DFT (r2SCAN) run on O vacancy with 2 N in place of 2 O beside it near the interface of amorphous Al2O3 on amorphous InGaZn4O7, in the amorphous Al2O3, 0.1 Å away from interface 1 (remark: one site in one model; the glass itself may hold the carrier; involves a charge at which two N have bonded as N2 or its anion; a lower electronic state wasn't relaxed; the defect moves or rebonds away from this site; includes a wider rearrangement of the stack; the same calculation in HSE06 missed its lab check) finished: (+5/+4) charge transition level above the VBM of amorphous InGaZn4O7 = 0.52 eV
hybrid DFT (HSE06) run on B-niobium(V) oxide, Ta interstitial (remark: a lower state may be missing; spin-orbit coupling matters here, and is left out; less sure for a partly filled d or f shell; a charge may not be stable; the host's gap is unsure; the guest may have taken a host atom's site; this method missed its lab check) finished: (+3/+2) CTL below the CBM = 0.57 eV
RPBE at r2SCAN's lattice run on 4H-silicon carbide, complex of a C-on-Si antisite and a C-on-Si antisite, 4H polytype, charge +1, C1 symmetry, local vibrational mode: the 3rd highest of 5, mostly of atoms other than the defect's C and C, in a phonon gap (remark: its lab check passed, but had no case like this) finished: mode frequency (harmonic) = 709 cm⁻¹
HSE06 on r2SCAN geometries run on amorphous indium gallium zinc oxide with an atomic ratio of In:Ga:Zn = 3:2:1, In atom (bonded to 5 O at 2.11 to 2.17 Å), defect-free, melt-quenched sample 8 (remark: such values missed their lab check, which had only other elements; a learned potential made the glass) finished: ¹¹⁵In nuclear quadrupole coupling constant (C_Q) = 220 MHz
ωB97M-V/C-PCM//B3LYP-D4 run on cleavage of the W–O bond by H3PO4 in water for the WO2(OH)-OWO2OH cluster model of WO3, 6 additional explicit water molecules, 1 M etchant, pathway in which the metal first binds the incoming group (remark: this method missed its lab check; the change with temperature is unreliable; the vibrations don't confirm a saddle; the metal has fewer neighbors than in many solids, so may react far more easily than its film; the metal may hold too few waters; ωB97M-V's barriers on metals are below measured ones; forms with a further bridge, which can be much lower, were left out) finished: log10 of the per-bond transition state theory rate in s⁻¹ at 80 °C in 1 M etchant = 3.1, log10 of the per-bond transition state theory rate in s⁻¹ at 160 °C in 1 M etchant = 4.8
one-shot HSE06 on r2SCAN+rVV10 orbitals and geometries run on a free-standing (0001) film of 6 cation layers cut from hexagonal (P-3m1) La2O3, indexed on a 3.9 × 3.9 × 6.1 Å cell, 2×2 cell, bare, doped with 1 Hf for La and 1 N for O per 53 Å² cell, dopants in the second cation layer (remark: not checked against measurements; the k-mesh can miss a band edge) finished: ionization energy of the surface near the dopants = 5.29 eV, ionisation potential of the surface furthest from the dopants = 5.15 eV, electron affinity (EA) at the face closest to the dopants = 1.15 eV, electron affinity χ on the far side of the film = 1.00 eV, calculated energy band gap (counting any surface states) = 4.14 eV
LAK on r2SCAN geometries run on In-Zn-O in the amorphous phase (In:Zn at. ratio 1:5), O atom (bonded to 5 Zn; to 4 Zn without the defect; 3.37 Å from the defect) at interstitial H (charge -1; as a hydroxyl; nearest metals Zn at 2.0 Å, Zn at 2.3 Å, Zn at 2.5 Å, Zn at 2.5 Å and Zn at 2.8 Å) (remark: such values missed their lab check; a learned potential made the glass; it may ionize in a larger cell; metals trap two of the electrons, and in HSE06 such forms are almost never as stable as charge +1) finished: oxygen-17 quadrupolar coupling C_Q = -2.05 MHz
binary-encounter-Bethe (BEB) theory on Hartree-Fock orbitals with an ωB97M-V threshold run on gaseous GeMe2(vinyl), name: dimethyl(vinyl)germanium (remark: this method missed its lab check) finished: peak electron-impact TICS = 14.5 Å²
transition-state theory with Eckart tunneling on r2SCAN-D4//ωB97X-D3(BJ) run on protolytic elimination of HCl from VCl4 + HI to form VCl3I in the gas phase (remark: the same calculation in ωB97M-V missed its lab check on rates) finished: log₁₀ of the second-order rate constant (cm³ molecule⁻¹ s⁻¹) in the infinite-pressure limit at 100 °C = -20.4, log₁₀ of the second-order rate constant (cm³ molecule⁻¹ s⁻¹) in the infinite-pressure limit at 200 °C = -18.8, log₁₀ of the second-order rate constant (cm³ molecule⁻¹ s⁻¹) in the infinite-pressure limit at 300 °C = -17.7, log₁₀ of the second-order rate constant (cm³ molecule⁻¹ s⁻¹) in the infinite-pressure limit at 400 °C = -16.9
DFT (r2SCAN) run on interstitial H in amorphous In-Si-O with an In/Si atomic ratio of 14/1, q = +1, hydroxyl site: O coordinated by In (2.11 Å), In (2.24 Å), In (2.51 Å), next O 1.53 Å away from H (remark: a learned potential made the glass; this method's wavenumbers just missed their lab check) finished: harmonic O-H stretching frequency = 2650 cm⁻¹, bond length d(O-H) = 1.019 Å, Bader charge of H = 0.63 e
DFT (r2SCAN) run on Ga-Zn-O in the amorphous phase (Ga:Zn at. ratio 1:1), O atom (bonded to 2 Ga and 1 Zn; 2.74 Å from the defect) at interstitial H (charge +1; as a hydroxyl; nearest metals Ga at 2.4 Å, Zn at 2.4 Å, Ga at 3.0 Å, Zn at 3.1 Å and Zn at 3.5 Å) (remark: such values missed their lab check; a learned potential made the glass) finished: oxygen-17 quadrupolar coupling C_Q = 3.47 MHz, ηQ = 0.14
DFT (r2SCAN) run on V2AlC (vanadium aluminum carbide) [P6_3/mmc, #194], Os-on-C substitution finished: μ(Os) = 0 Bohr magnetons, relaxation volume ΔV_rel = 21.4 Å^3, d_min(Os-V) = 2.21 Å, d_min(Os-Al) = 2.71 Å
HSE06-D3(BJ)//r2SCAN+rVV10 with a ωB97M-V cluster correction run on α-cristobalite SiO2(101) slab with 4.9 single Si–OH groups per square nanometer of surface, reaction O-H* + Si(OEt)4 + MeNH2 → O-Si(OEt)3* + EtOH + MeNH2 (first ligand exchange), 1.63 nm² supercell (remark: not checked against measurements) finished: coadsorption energy of the two molecules before reaction (negative when bound) = -2.14 eV, reaction energy from separated reactants to separated products = -0.88 eV, ΔE (separated reactants → adsorbed products, before desorption) = -2.45 eV, product desorption energy, both gaseous products = 1.57 eV
LAK on r2SCAN geometries run on In-Zn-O in the amorphous phase (In:Zn at. ratio 1:3), In atom (bonded to 5 O; 2.62 Å from the defect) at interstitial H (charge +1; as a hydroxyl; nearest metals Zn at 2.4 Å, Zn at 2.4 Å, Zn at 2.6 Å, Zn at 2.6 Å and In at 2.6 Å) (remark: such values missed their lab check, which had only other elements; a learned potential made the glass) finished: ¹¹⁵In nuclear quadrupole coupling constant (C_Q) = 200 MHz
r2SCAN + transition-state theory with r2SCAN vibrations run on MoSi2 (molybdenum disilicide) [I4/mmm, #139], complex of one Si atom on an Mo site and one Mo vacancy (remark: this method missed its lab check on diffusion in compounds; a lower path may exist) finished: log10 of the defect diffusivity in the basal plane in cm²/s at 300 °C = -38.9
transition-state theory on RPBE with r2SCAN+rVV10's prefactor run on single platinum adatom on gold (111) subjected to 1.5% in-plane biaxial compression (remark: not checked against measurements; only a scale, as the barrier is under 3 kT) finished: jump rate per path along the easiest diffusion direction at 250 °C = 2.1e+11 s⁻¹, jump rate per path along the easiest diffusion direction at 400 °C = 3.5e+11 s⁻¹
r2SCAN+rVV10 run on amorphous Si3N4 with 4.3 NH2 and 4.3 NH per nm², band of the Si-N stretch of NH2 bonded to Si (2 modes per cell) at the reacting site after the step N-H* + Hf(NMe2)4 → N-Hf(NMe2)3* + HNMe2, 1.2 nm² cell (remark: one small patch, and a learned potential made the glass; the product may have lower forms) finished: avg. bond length (stretching bonds) = 1.723 Å, Cartesian spring constant between the bonded atoms along the internuclear axis = 20.7 eV/Å², contrib. of named motion to band = 77 %
LAK on r2SCAN geometries run on In-Zn-O in the amorphous phase (In:Zn at. ratio 2:1), O atom (bonded to 4 In; to 3 In without the defect; 2.64 Å from the defect) at an O vacancy (charge +2; the missing O was bonded to 3 In; nearest metals In at 2.3 Å, In at 2.3 Å, In at 2.4 Å, Zn at 3.1 Å and In at 3.6 Å) (remark: such values missed their lab check; a learned potential made the glass) finished: oxygen-17 quadrupolar coupling C_Q = 2.90 MHz
B3LYP-D4/C-PCM run on intermediate in the aqueous cleavage of the Si-Ge bond of SiH(GeH3)(OH)-GeH3 (a cluster model of SiGe) by water (helped by H3PO4), 3 further explicit waters, etchant at 1 mol/L, direct path with no adduct; at this point: with the bond broken and a new group on the center finished: Si–Ge(leaving group) distance = 4.269 Å
r2SCAN+rVV10 run on SnS-type GeSe monolayer, at +2% strain along the zigzag axis with the other axis held, in a form that is relaxed from a start with the two planes slid opposite ways, and the metals close together between the chalcogens, on the polar form's lattice (remark: not checked against measurements) finished: total energy minus that of the polar form = -62.20 meV per 4-atom cell
DFT (PBEsol) run on Al3V [I4/mmm], antisite disorder, D022 structure, long-range order parameter 0.00, where 1 is ordered and 0 random, begun with parallel moments (remark: a cell changed shape, which a film might not allow) finished: ρ_calc = 3.68 g/cm3, ΔV/V0 vs. the defect-free crystal with equal site count (uncertainty ≥ 0.5 percentage points) = 3.3 %
RPBE//r2SCAN+rVV10 run on 6.5 O atoms nm⁻² on initially bare Si0.5Ge0.5(100) with p(2×2) buckled dimers, reaction H2O(g) → O(surface) + H2(g), 1.23 nm² surface cell (remark: r2SCAN+rVV10 missed its lab check on metals; a rebuilt layer, which a real surface needn't reach; one random arrangement of the alloy) finished: integral reaction energy at this coverage, averaged from zero coverage = -1.24 eV
HSE06 on r2SCAN geometries run on In-Zn-O in the amorphous phase (In:Zn at. ratio 1:2), Zn atom (bonded to 3 O at 1.89 to 1.91 Å), defect-free, melt-quenched sample 4 (remark: such values missed their lab check; a learned potential made the glass) finished: ⁶⁷Zn quadrupole coupling constant (C_Q) = 52.9 MHz
r2SCAN+rVV10 with PBEsol's Born charges and ε∞ run on Ruddlesden-Popper Sr5Ti4O13 with 1 Al for Ti and 1 Nb for Ti in 2 formula units, lowest arrangement found, stress-free, space group C2, the ideal Ruddlesden-Popper cell's axes a ≤ b, single domain at 0 K and fixed strain (remark: this method missed its lab check) finished: large-signal εr (E ∥ a, ±1 MV/cm) = 104, induced polarization along the a axis at E = 1 MV/cm = 9.12 μC/cm², ESD at 1 MV/cm along a = 4.06 J/cm³
DFT (r2SCAN) run on chlorine-on-oxygen substitutional defect in InGaZnO4 (amorphous, low density, 5.53 g/cm³), charge +1, as a chloride ion, with Cl bonded to Ga at 2.33 Å, In at 2.60 Å (remark: a learned potential made the glass) finished: highest harmonic vibrational frequency of the defect atoms (host fixed) = 247 cm⁻¹, Bader charge q_Bader of that Cl = -0.64 e
r2SCAN+rVV10 run on bilayer of H-WSTe (S-W-Te from the bottom) in AbA AbA stacking, atomic planes listed from the bottom, A/B/C for anions and a/b/c for cations (remark: not checked against measurements; rough, as the gap is nearly or fully closed) finished: energy measured from that of the AbA BcB registry = 79.24 meV per unit cell, interlayer separation measured between the facing planes of atoms = 3.937 Å, out-of-plane potential difference (top minus bottom, in vacuum) = 2740.9 mV
RPBE//rev-vdW-DF2 run on N2O(ads) → NO(ads) + N(ads) on Ir(111) at an O precoverage of 9.7 nm⁻², surface cell area 1.03 nm² (remark: the layer rearranges into a higher form than its reference, and a lower one may exist; the search may have missed a lower arrangement of the layer) finished: Ea of the reverse step, with the products adsorbed apart as the reference = 0.70 eV, transition-state energy referenced to the vapour-phase reactant = 1.95 eV
harmonic transition-state theory on optB88-vdW//rev-vdW-DF2 run on hydrogen transfer to the surface (SiH4* → SiH3* + H*) on tetragonal WSi2(112) with Si termination and an initial Si adatom density of 7.2 nm⁻², surface cell area 1.24 nm² (remark: the same calculation in rev-vdW-DF2 missed its lab check on clean surfaces' barriers) finished: log10(kf/s⁻¹) at 200 °C = 3.1, log10(kf/s⁻¹) at 300 °C = 4.4, log10(kf/s⁻¹) at 400 °C = 5.4, common logarithm of the reaction probability per molecule striking the surface from the gas at 300 °C = -6.7
harmonic transition-state theory on rev-vdW-DF2 run on the reaction Hf(CpH)(NH2)Cl2* → Hf(CpH)Cl2* + NH2* on Hf/N-terminated HfN(100) (remark: this method missed its lab check on barriers) finished: log10(kf/s⁻¹) at 200 °C = 4.9, log10(kf/s⁻¹) at 300 °C = 6.3, log10(kf/s⁻¹) at 400 °C = 7.3, base-10 logarithm of the per-site reverse rate constant in s⁻¹ at 300 °C and unit coverages = 10.0
transition-state theory on r2SCAN+rVV10 run on SiCO glass without hydrogen (carbon content 9 at.%, represented by Si42C10O64), reaction Si-O + H2S → Si-SH + H-O of one molecule with one Si-O bond, single typical site: bond length 1.63 Å, Si under attack with 4 O neighbors, departing O with 2 Si neighbors and a bond angle of 134° (remark: not checked against measurements; the glass is a bond-switching model; no tunnelling or back reaction) finished: base-10 logarithm of the ZPE-inclusive rate prefactor in s⁻¹ at 25 °C = 11.2, log10 of the reaction rate constant k in s⁻¹ at 400 °C, starting from the molecular precursor state beside the bond = -11.2, log10 of the reaction rate per bond in s⁻¹ at 400 °C, in equilibrium with the gas at 1 bar = -13.9, base-10 logarithm of the ZPE-inclusive rate prefactor in s⁻¹ at 400 °C = 10.7, log10 of the reaction rate constant k in s⁻¹ at 900 °C, starting from the molecular precursor state beside the bond = -2.0, log10 of the reaction rate per bond in s⁻¹ at 900 °C, in equilibrium with the gas at 1 bar = -5.8
HSE06 on r2SCAN+rVV10 geometries run on antipolar Pbca phase of Hf0.5Zr0.5O2 with Mg substituted on 6.25% of the cation sites and 3.12% of the O sites vacant for charge compensation, in-plane lattice fixed to the polar phase's (111) plane at -2% biaxial strain, most stable orientation of this phase, one Hf15Zr15Mg2O62 special quasirandom structure (remark: not checked against measurements) finished: relative energy with respect to the ferroelectric Pca2_1 film = -9.9 meV per formula unit
r2SCAN on HSE06 geometries run on C (carbon) [Fd-3m, #227], substitutional Nb impurity, charge 0, spin 1/2, about D2d symmetry, nucleus: C with 4 C at 1.52 to 1.55 Å, 3.95 Å from the atom with the most spin, mean of 8 alike (remark: in a test radical the isotropic part was over 25% off the all-electron value) finished: ¹³C Fermi contact term a = 2.29 MHz, dipolar ¹³C hyperfine coupling constant T (A∥ = a_iso + 2T) = 0.57 MHz